Computed values

The reaction O-H* + Si2Cl6 → O-Si(SiCl3)Cl2* + HCl on amorphous SiO2 surface bearing 4.1 OH groups per nm² (10 Pa gas pressure, 1.45 nm² cell) was studied in transition-state theory on optB88-vdW//r²SCAN+rVV10 (remark: r2SCAN+rVV10 missed its lab check on sticking probabilities; one patch of a glass that a learned potential made; the saddle may be that of another motion; the slab has a lower form), where its log10 of the net rate per site in s⁻¹, ignoring competing reactions (150 °C) equals -0.9, its log10 of the net rate per site in s⁻¹, ignoring competing reactions (250 °C) equals -1.0, its log10 of the net rate per site in s⁻¹, ignoring competing reactions (350 °C) equals -1.1 and its log10 of the net rate per site in s⁻¹, ignoring competing reactions (450 °C) equals -1.2.
The reaction [C11H19O2]* + RuO4 → [C11H19O2]O2RuO2* at a full inhibitor layer of 2,2,6,6-tetramethyl-3,5-heptanedione (enol) (bound by Hthd + NH2* → C11H19O2* + NH3; 1.7 per nm²), less one molecule per cell, on amorphous Si3N4 with 4.3 NH2 and 4.3 NH per nm² (1.16 nm² cell, gas at 10 Pa) was studied in transition-state theory on r²SCAN+rVV10 (remark: not checked against measurements; its edge-sharing tetrahedra may be unusually reactive; one patch of a glass that a learned potential made; the product can fall back, so it assumes a further step that takes 1 s; the reference layer relaxed to a lower form; the slab has a lower form; with estimated vibrations), where its log10 of the net rate per site in s⁻¹, ignoring competing reactions (150 °C) equals 3.2, its log10 of the net rate per site in s⁻¹, ignoring competing reactions (250 °C) equals 1.6 and its log10 of the net rate per site in s⁻¹, ignoring competing reactions (350 °C) equals -0.6.
Within transition-state theory on r²SCAN+rVV10, the reaction [C5H7O2]* + RuCpEt(CO)2 → [C5H7O2]Ru(C5H5)Et(CO)* + CO (RuCpEt(CO)2 = dicarbonyl(cyclopentadienyl)(ethyl)ruthenium) at a full inhibitor layer of acetylacetone (enol) (bound by Hacac → C5H7O2* + ½ H2; 2.5 per nm²), less one molecule per cell, on clean (0001) facet of Ru (10 Pa gas pressure, 1.57 nm² cell) (remark: not checked against measurements; from a constrained structure, not a true saddle; with estimated vibrations) is found to have a log10 of the net rate per site in s⁻¹, ignoring competing reactions (150 °C) of -8.7, a log10 of the net rate per site in s⁻¹, ignoring competing reactions (250 °C) of -6.9 and a log10 of the net rate per site in s⁻¹, ignoring competing reactions (350 °C) of -5.8.